DFT results

Task: estimate the r²SCAN+rVV10 result for P-6m2 WN(0001) covered by I4_1/amd Sn(100), lattice match 2.
Answer: ideal work of separation 3.20 J/m², shortest interfacial contact distance 2.75 Å and contact potential difference -0.991 eV

Task: estimate the r²SCAN+rVV10 result for P-4m2 AlGaAs2(100) [zincblende (110)] covered by P4/nmm LaOF(100).
Answer: ideal work of separation 1.83 J/m², shortest interfacial contact distance 1.79 Å and interface dipole Δ -3.07 eV

Task: estimate the r²SCAN+rVV10 result for Fm-3m Ba2MgWO6(110) covered by F-43m InP(110).
Answer: ideal work of separation 0.689 J/m², shortest interfacial contact distance 2.16 Å and interface dipole Δ 1.06 eV

Task: estimate the r²SCAN+rVV10 result for Pm-3m Ca3PN(110) covered by P6_3/mmc C(0001) (remark: this method failed a lab check: work of separation).
Answer: ideal work of separation 0.559 J/m²

Task: estimate the r²SCAN+rVV10 result for P-4m2 AlInP2(100) [zincblende (110)] covered by Pm-3m ScRh3(110) (remark: this method failed a lab check: work of separation).
Answer: ideal work of separation 3.75 J/m²

Q: What does r²SCAN+rVV10 give for Fm-3m Cu(100) covered by Pm-3m ZrIr3(100)?
A: The ideal work of separation is 4.02 J/m², the shortest interfacial contact distance is 2.42 Å and the contact potential difference is 0.538 eV.

Task: estimate the r²SCAN+rVV10 result for a film of Sb(0001) on HfN(001).
Answer: ideal work of separation 1.23 J/m², effective work of adhesion min(W_sep, 2γ_metal) 0.601 J/m², contact angle 0 ° and interlayer distance at the interface 2.81 Å

Task: estimate the r²SCAN+rVV10 result for P4_2/mnm CrO2(110) covered by Pm-3m NiAl(110).
Answer: ideal work of separation 3.43 J/m², shortest interfacial contact distance 1.89 Å and contact potential difference -1.13 eV

Q: What does r²SCAN+rVV10 give for Fd-3m Ge(111) covered by Fm-3m K2O(111)?
A: The ideal work of separation is 0.439 J/m², the shortest interfacial contact distance is 3.34 Å and the interface dipole Δ is -2.64 eV.

Q: What does r²SCAN+rVV10 give for P-43m Cu3VS4(110) covered by I4_1/amd TiO2(101), lattice match 2?
A: The ideal work of separation is 0.683 J/m², the shortest interfacial contact distance is 1.85 Å and the interface dipole Δ is 0.369 eV.

Q: What does r²SCAN+rVV10 give for P-4m2 AlInAs2(100) [zincblende (110)] on Fm-3m HfO2(110)?
A: The ideal work of separation is 1.27 J/m², the shortest interfacial contact distance is 1.71 Å and the interface dipole Δ is 2.53 eV.

Q: What does r²SCAN+rVV10 give for Fm-3m Li3Sb(110) covered by Cmc2_1 ZrGeTe4(010)?
A: The ideal work of separation is 0.485 J/m², the shortest interfacial contact distance is 2.57 Å and the interface dipole Δ is 0.0979 eV.

Task: estimate the r²SCAN+rVV10 result for I4_1/amd YPO4(110) covered by P6_3/mmc Ti(0001) (remark: this method failed a lab check: work of separation).
Answer: ideal work of separation 1.84 J/m²

Task: estimate the r²SCAN+rVV10 result for Im-3m W(100) covered by P4/mmm NbRu(101), lattice match 3.
Answer: ideal work of separation 5.18 J/m², shortest interfacial contact distance 2.59 Å and contact potential difference 0.0561 eV

Q: What does r²SCAN+rVV10 give for R-3m NiCl2(0001) covered by Fm-3m Ag(111) (remark: this method failed a lab check: work of separation)?
A: The ideal work of separation is 0.481 J/m².

Q: What does r²SCAN+rVV10 give for Pa-3 PtAs2(100) covered by I-4 Ni3P(110) (remark: this method failed a lab check: work of separation)?
A: The ideal work of separation is 2.05 J/m².